Calculated properties

compound & case & method & remark & minimum log10 ratio of the uptake rate on Cu(111) to that on Al2O3 at 150 °C & minimum log10 ratio of the uptake rate on Cu(111) to that on Al2O3 at 350 °C \\
\hline
bare Cu(111) surface relative to amorphous Al2O3 with 7.2 OH nm⁻² & initial uptake of (cyclopentadienyl)trimethoxohafnium with no inhibitor, precursor partial pressure 10 Pa & transition-state theory on optB88-vdW//r2SCAN+rVV10 (no better than guessing on published processes) & r2SCAN+rVV10 missed its lab check on sticking probabilities; first steps on ideal surfaces, not a film's selectivity; one patch of a glass that a learned potential made; the limits are for a further step that takes 1 s or no time; the slab has a lower form; this approach missed its lab check on selectivity & -5.4 & -7.3 \\